{"formula": "gaseous InH3(NCMe)", "case": "name: (acetonitrile)trihydridoindium", "xc": "ωB97X-D3(BJ)", "zero-point energy EZP [eV]": 1.772}
{"formula": "gaseous Ga(OiPr)", "case": "name: isopropoxogallium", "xc": "ωB97X-D3(BJ)", "zero-point energy EZP [eV]": 2.662}
{"formula": "gaseous SiMe3(CF3)⁺", "case": "doublet, cation of: trimethyl(trifluoromethyl)silane", "xc": "ωB97X-D3(BJ)", "zero-point energy EZP [eV]": 3.391}
{"formula": "gaseous OPh", "case": "name: phenoxyl radical", "xc": "ωB97X-D3(BJ)", "zero-point energy EZP [eV]": 2.508}
{"formula": "gaseous MnI(CO)3⁻", "case": "doublet, anion of: tricarbonyliodomanganese", "xc": "ωB97X-D3(BJ)", "zero-point energy EZP [eV]": 0.681, "lowest normal-mode frequency (harmonic) [cm⁻¹]": 34, "maximum harmonic vibrational wavenumber [cm⁻¹]": 2059}
{"formula": "gaseous TaO(OH)3⁻", "case": "doublet, anion of: trihydroxooxotantalum", "xc": "ωB97X-D3(BJ)", "remark": "the ion is at best metastable", "zero-point energy EZP [eV]": 1.105, "lowest normal-mode frequency (harmonic) [cm⁻¹]": 105, "maximum harmonic vibrational wavenumber [cm⁻¹]": 3962}
{"formula": "gaseous PhOMe⁻", "case": "doublet, in loosely held pieces, anion of: anisole", "xc": "ωB97X-D3(BJ)", "remark": "the ion is at best metastable", "zero-point energy EZP [eV]": 3.347}
{"formula": "gaseous PtO", "case": "name: platinum monoxide", "xc": "ωB97X-D3(BJ)", "zero-point energy EZP [eV]": 0.054, "ωe [cm⁻¹]": 874}
{"formula": "gaseous VCl3(NMe2)", "case": "name: trichloro(dimethylamido)vanadium", "xc": "ωB97X-D3(BJ)", "zero-point energy EZP [eV]": 2.369}
{"formula": "gaseous Ti(NMe2)(OH)", "case": "name: (dimethylamido)(hydroxo)titanium", "xc": "ωB97X-D3(BJ)", "zero-point energy EZP [eV]": 2.557}
{"formula": "gaseous Hf(NMe2)(OMe)⁻", "case": "doublet, anion of: (dimethylamido)(methoxo)hafnium", "xc": "ωB97X-D3(BJ)", "remark": "more diffuse functions might bind the anion more", "zero-point energy EZP [eV]": 3.291}
{"formula": "gaseous RhCp(C2Me2)⁻", "case": "doublet, anion of: (2-butyne)(cyclopentadienyl)rhodium", "xc": "ωB97X-D3(BJ)", "zero-point energy EZP [eV]": 4.574}
{"formula": "gaseous S2F2⁻", "case": "doublet, anion of: disulfur difluoride", "xc": "ωB97X-D3(BJ)", "zero-point energy EZP [eV]": 0.117}
{"formula": "gaseous NbEtCl4⁺", "case": "doublet, cation of: tetrachloro(ethyl)niobium", "xc": "ωB97X-D3(BJ)", "zero-point energy EZP [eV]": 1.888}
{"formula": "gaseous Mg(CF3)Cl", "case": "name: chloro(trifluoromethyl)magnesium", "xc": "ωB97X-D3(BJ)", "zero-point energy EZP [eV]": 0.386, "lowest normal-mode frequency (harmonic) [cm⁻¹]": 63, "maximum harmonic vibrational wavenumber [cm⁻¹]": 1172}
{"formula": "gaseous MnO2", "case": "name: manganese dioxide", "xc": "ωB97X-D3(BJ)", "zero-point energy EZP [eV]": 0.142}
{"formula": "gaseous MoCp(allyl)⁺", "case": "quartet, cation of: (allyl)(cyclopentadienyl)molybdenum", "xc": "ωB97X-D3(BJ)", "remark": "a ground state's spin is unsure", "zero-point energy EZP [eV]": 4.222}
{"formula": "gaseous TeH(OSiMe3)⁻", "case": "doublet, anion of: hydrido(trimethylsiloxo)tellurium", "xc": "ωB97X-D3(BJ)", "zero-point energy EZP [eV]": 3.266}
{"formula": "gaseous HfCl2(OEt)⁻", "case": "singlet, anion of: dichloro(ethoxo)hafnium", "xc": "ωB97X-D3(BJ)", "zero-point energy EZP [eV]": 1.946}
{"formula": "gaseous SbO2Cl⁺", "case": "doublet, cation of: chlorodioxoantimony", "xc": "ωB97X-D3(BJ)", "zero-point energy EZP [eV]": 0.157}
{"formula": "gaseous WF2Cl3", "case": "name: trichlorodifluorotungsten", "xc": "ωB97X-D3(BJ)", "zero-point energy EZP [eV]": 0.239, "lowest normal-mode frequency (harmonic) [cm⁻¹]": 96, "maximum harmonic vibrational wavenumber [cm⁻¹]": 724}
{"formula": "gaseous HfCpBr⁻", "case": "doublet, anion of: bromo(cyclopentadienyl)hafnium", "xc": "ωB97X-D3(BJ)", "zero-point energy EZP [eV]": 2.265}
{"formula": "gaseous RuFCl⁺", "case": "quartet, cation of: chlorofluororuthenium", "xc": "ωB97X-D3(BJ)", "zero-point energy EZP [eV]": 0.085}
{"formula": "gaseous TaCl2(NMe2)", "case": "name: dichloro(dimethylamido)tantalum", "xc": "ωB97X-D3(BJ)", "remark": "a ground state's spin is unsure", "zero-point energy EZP [eV]": 2.307}